| Formula | Space group | System | Theory | Result |
|---|---|---|---|---|
| Zn4P6ON12 (100) | I-43m, No. 217 | terminated by a half-occupied layer of P, with 2 Zn beneath | r2SCAN meta-GGA | out-of-plane displacement of outer phosphorus atoms (positive away from the slab centre) 0.18 Å |
| Hf2N2S (101) | Immm, No. 71 | Hf-terminated, with N beneath | r2SCAN meta-GGA | out-of-plane displacement of outer hafnium atoms (positive away from the slab centre) -0.22 Å |